Simulation summary

Compound & Space group & System & Functional & Remark & Result \\
\hline
monoclinic hafnium oxide & P2$_{1}$/c, no. 14 & In$_\text{i}$ migration, path: the lowest for long-range travel within one plane, charge +1 & HSE06 & a rival form or path lies close; not checked against measurements & lowest principal value of the elastic dipole difference, saddle point minus orientation-averaged ground state (positive = expansive) 1.2 eV; intermediate principal component of the activation elastic dipole, saddle point minus orientation-averaged ground state (positive if it expands the crystal) 8.0 eV; highest principal value of the activation elastic dipole tensor (saddle point minus orientation-averaged ground state, positive for expansion) 16.7 eV \\
densified form of amorphous SiO$_{2}$ & - & reaction Si-O + H2O → Si-OH + H-O of one molecule with one Si-O bond, one scissile bond of 1.62 Å selected for a low-lying transition state, with 4 O around the target Si and 2 Si around the leaving O, whose other bond is at 138° to it & r2SCAN+rVV10 & this method missed its lab check on reaction energies; the glass is a bond-switching model & Δ$_{r}$E relative to the infinitely separated molecule and glass, negative if exoergic -0.78 eV \\
H-capped silicon (100)-(2×1) surface, one H on each atom of the dimers & - & reaction Hf(MeCp)2Me2 → Hf(MeCp)2Me* + Me* (opening one of the surface's Si-Si bonds; Hf(MeCp)2Me2 = dimethylbis(methylcyclopentadienyl)hafnium), 1.18 nm² supercell & r2SCAN+rVV10 & a structure isn't fully relaxed & r(Hf–Si) for the bond formed, product structure 2.94 Å; r(C–Si) for the bond formed, product structure 1.88 Å \\
amorphous InGaZnO4 of low density (5.24 g/cm³) & - & In atom (bonded to 6 O; 3.57 Å from the defect) at interstitial H (charge -1; as a hydroxyl; nearest metals Ga at 2.5 Å, In at 2.6 Å, In at 2.8 Å, In at 2.8 Å and In at 3.1 Å) & LAK on r2SCAN geometries & such values missed their lab check, which had only other elements; a learned potential made the glass; metals trap two of the electrons, and in HSE06 such forms are almost never as stable as charge +1; the sign means little, as η is near 1 & ¹¹⁵In quadrupolar coupling constant C_Q 186 MHz \\
iridium (Ir) & Fm$\bar{3}$m, no. 225 & randomly distributed N interstitials, defect-to-lattice-site ratio 2.9:100, frozen ions, orientationally averaged & PBEsol + Kubo-Greenwood & not checked against measurements & electrical resistivity in the T → 0 limit 12.6 μΩ-cm; ratio of residual resistivity ρ$_{0}$ to defect content 4.4 μΩ cm per % of sites \\
aqueous-phase reaction Co(C$_{6}$H$_{4}$O$_{2}$)(H$_{2}$O)$_{4}$ → Co(C$_{6}$H$_{4}$O$_{2}$)(OH)(H$_{2}$O)⁻ + 2 H$_{2}$O + H⁺ & - & ligand, in any protonation state: catecholate & LC-ωPBE-D3(BJ)/SMD//B3LYP-D4 with no outer waters and a literature proton hydration energy & the same calculation in ωB97M-V/SMD missed its lab check; the method's mean absolute error on like measurements is 4.1 log units & −log K$_{a}$ at 25 °C 9.5 \\
gas-phase reaction As(SH)3 → As(SH)2 + SH & - & - & a collision-limit estimate on CCSD(T)//PBE0-D3(BJ) & not checked against measurements & upper-limit estimate of log10(k$_{∞}$ / s⁻¹) at T = 200 °C -7.8; upper-limit estimate of log10(k$_{∞}$ / s⁻¹) at T = 300 °C -3.3; upper-limit estimate of log10(k$_{∞}$ / s⁻¹) at T = 400 °C -0.1 \\
clean ruthenium (0001) surface & - & reaction RuCpEt(CO)2 → Ru(C5H5)Et(CO)* + CO* (RuCpEt(CO)2 = dicarbonyl(cyclopentadienyl)(ethyl)ruthenium) at a full inhibitor layer of aniline (bound by aniline → C6H6N* + ½ H2; 1.9 per nm²), surface cell area 1.57 nm², p = 10 Pa & transition-state theory on optB88-vdW//r2SCAN+rVV10 & not checked against measurements; the inhibitors move aside, over an unknown barrier; the product can fall back, so it assumes a further step that takes 1 s; with estimated vibrations & log10 of the site-normalised net rate (s⁻¹) at 150 °C, parallel reactions not considered 3.2; log10 of the site-normalised net rate (s⁻¹) at 250 °C, parallel reactions not considered 1.2; log10 of the site-normalised net rate (s⁻¹) at 350 °C, parallel reactions not considered -1.3 \\
the reaction CH3NC(CH2)NCH2* → CH3NCCH2* + CH2N* on Si-terminated MnP-type RhSi(011) (axes b < a < c) & - & - & RPBE//rev-vdW-DF2 & not checked against measurements & ΔE$_{r}$ (each adsorbed species calculated separately) -0.46 eV \\
HZO (HfZrO$_{4}$) & Pc, no. 7 & C dopant on an O site (C$_\text{O}$), polar orthorhombic phase, Hf and Zr in alternate (001) planes, charge -1, spin 1/2, on the O site with 2 Hf and 2 Zr at a mean 2.19 Å, about C1 symmetry, nucleus: O with 2 Zr at 2.02 to 2.16 Å and 1 Hf at 2.15 Å, 2.84 Å from the atom with the most spin & HSE06 & this charge is never the stable one & net p-electron spin within the atom's projector augmented-wave sphere 0.012 electrons \\
AlMe2(OiPr) adsorbed on bare Si0.5Ge0.5(100), with buckled dimers (p(2×2)) & - & coverage 0.82 per nm², reacted: split into AlC4H10O (on Ge and Si) and CH3 (on Si), 1 Al-C bond opened & HSE06-D3//r2SCAN+rVV10 & the same calculation in r2SCAN+rVV10 missed its lab check; one random arrangement of the alloy; counts from the monomer, though the vapour can be largely dimers; other products may be lower & reactive adsorption energy relative to the gas-phase molecule (negative = exothermic) -3.41 eV \\
bixbyite In2O3 & Ia-3 & N on O's site next to Si on In's site, charge +3, C1 symmetry, local vibrational mode: the highest of 6, mainly a stretch of O-N & PBEsol at r2SCAN's lattice & its lab check passed, but had no case like this & harmonic vibrational frequency 1092 cm⁻¹ \\
V_O defect in the interface region of a-HfO$_{2}$ on a-In$_{3}$GaZn$_{2}$O$_{8}$ & - & 2.8 Å into the amorphous In3GaZn2O8 from interface 2, total charge 0, reaction: the O vacancy + H2 → 2 H on its cations & r2SCAN & one path at one site in one model; not checked against measurements & IS energy referenced to the separated reactants, neutral site and gas-phase H$_{2}$ 0.67 eV; apparent activation energy relative to the separated neutral site and gas-phase H$_{2}$ 1.31 eV; ΔE$_{FS}$ vs. neutral site + H$_{2}$(g) 0.14 eV \\
bare TiN(100) & - & reaction Mo(NtBu)2(NMe2)2 → Mo(NtBu)2(NMe2)* + NMe2* (Mo(NtBu)2(NMe2)2 = bis(tert-butylimido)bis(dimethylamido)molybdenum) at a full inhibitor layer of aniline (bound by aniline → C6H6N* + ½ H2; 4.5 per nm²), less one molecule per cell,, 1.78 nm² cell & optB88-vdW//r2SCAN+rVV10 & not checked against measurements; other bonds change too; the inhibitors move aside, over an unknown barrier & ΔE, separated reactants → adsorbed products 0.20 eV \\
clean tungsten (110) surface & - & reaction HfCp(NMe2)3 → C11H22HfN3* + H* (by C-H scission; HfCp(NMe2)3 = (cyclopentadienyl)tris(dimethylamido)hafnium) at a full inhibitor layer of CF3COOH (bound by CF3COOH → C2OF3* + O* + ½ H2; 3.4 per nm²), surface cell area 1.48 nm², p = 10 Pa & transition-state theory on optB88-vdW//r2SCAN+rVV10 & not checked against measurements; a product has no bond to the surface, and might desorb; with estimated vibrations & decadic logarithm of the reverse reaction rate constant, k in s⁻¹, at 250 °C 7.4 \\
zinc-blende gallium phosphide & F$\bar{4}$3m, no. 216 & Cd–H defect pair (Cd$_\text{Ga}$–H$_\text{i}$), charge 0, C3v symmetry, local vibrational mode: the 2nd highest of 4, a bend or wag of H across its bond to P, 2-fold degenerate & r2SCAN & - & harmonic vibrational frequency 434 cm⁻¹; vibrational wavenumber in the harmonic approximation using a cell with 64 sites and a single k point 413 cm⁻¹ \\
amorphous Al$_{2}$O$_{3}$ with 7.2 OH/nm² & - & reaction aniline → NHPh* + H* (by N-H scission), 1.11 nm² supercell & r2SCAN+rVV10 & not checked against measurements; one patch of a glass that a learned potential made; other bonds change too; the slab has a lower form & ΔE, separated reactants → adsorbed products -0.71 eV \\
gallium arsenide (GaAs) & F$\bar{4}$3m, no. 216 & carbon on the arsenic sublattice at the Ga-core 90° Shockley partial dislocation, Burgers vector 1/6⟨112⟩, line along ⟨110⟩, glide plane (111), core structure: glide set, with the double-period reconstruction, one defect per 16.0 Å of line & dielectric-dependent r2SCAN hybrid on r2SCAN geometries & the same calculation in r2SCAN missed its lab check in Si; the core shifts or is rebuilt, so it depends on the defects' spacing; includes the potential of a charged line, which depends on the cell & segregation energy from the bulk (charge state -1) to the dislocation core (charge state +1), Fermi level at mid-gap, sign chosen so that positive means attraction 0.33 eV \\
the third transition state in the aqueous cleavage of the Si-N bond of SiF3-NHSiH3 (a cluster model of silicon nitride) by water (helped by ethylenediamine) & - & 3 further explicit waters, etchant at 1 mol/L, associative path; at this point: H transfer & B3LYP-D4/C-PCM & - & silicon–nitrogen separation along the bond to the leaving group 1.809 Å; imaginary-mode frequency ν$_{i}$ (magnitude) 320 cm⁻¹ \\
single Zr atom adsorbed on graphene & - & - & r2SCAN+rVV10 & - & nearest-neighbour distance to C at the preferred adsorption site 2.47 Å; adsorption height at the most stable site, measured from the clean surface's topmost atom 1.99 Å; Bader charge in the ground-state adsorption site 0.86 e; absolute Hirshfeld spin moment of the adatom at its most stable site 2.44 μB \\
surface dissociation step CH$_{3}$CH$_{2}$CH$_{2}$CH$_{2}$* + * → CH$_{3}$CH$_{2}$CH$_{2}$CH* + H* on Al/Sc-terminated Al$_{3}$Sc(111) & - & - & optB88-vdW//rev-vdW-DF2 & not checked against measurements & ΔE$_{r}$ (each adsorbed species calculated separately) -0.34 eV \\
perovskite cell of 8 SrTiO$_{3}$ units with 7 of its strontium atoms replaced by calcium & - & one quasi-random cell, stress-free, space group Pm, pseudocubic axes a ≤ b ≤ c, single domain at 0 K and fixed strain & PBEsol & the same calculation in r2SCAN+rVV10 missed its lab check; a very soft mode makes the permittivity uncertain along one axis; functionals disagree over twofold along one direction; functionals disagree on how polar it is; the cell is polar, so this may be a frozen ferroelectric's response; omits the quantum motion that keeps real SrTiO3 non-polar & smallest eigenvalue of the static dielectric tensor 288; intermediate principal static dielectric constant 520; highest principal value of the static permittivity tensor 790 \\
isolated Ca⁰–Sr⁰ atom pair & - & lowest-energy electronic solution found, vs. two non-interacting atoms & scalar-relativistic LDA & not checked against measurements & interaction potential at an internuclear distance of 0.6 Å 788.2 eV; interaction potential at an internuclear distance of 0.7 Å 493.9 eV; interaction potential at an internuclear distance of 0.8 Å 318.8 eV; interaction potential at an internuclear distance of 0.9 Å 207.9 eV; interaction potential at an internuclear distance of 1 Å 137.7 eV; interaction potential at an internuclear distance of 1.1 Å 94.21 eV \\
bare Pt(111) & - & tricarbonyl(trimethylenemethane)ruthenium adsorbed on a full inhibitor layer of ethanol (bound by EtOH → C2H5O* + ½ H2; 4.2 per nm²), less one molecule per cell,, 1.67 nm² cell & r2SCAN+rVV10 & not checked against measurements & adsorption energy of the intact molecule, negative when bound -0.78 eV \\
β-Si3N4 & P63/m & interstitial Pt, charge -1, spin 1/2, about C3h symmetry & HSE06 & this charge is never the stable one & combined contribution of all nitrogen atoms to the net spin magnetisation 0.50 electrons; combined contribution of all platinum atoms to the net spin magnetisation 0.37 electrons; combined contribution of all silicon atoms to the net spin magnetisation 0.13 electrons \\